According to DFT-HSE06, LuPdSn [P6̄2m] (r2SCAN lattice parameters and atomic positions) has an average Fermi velocity of 6.45 ×10⁵ m/s.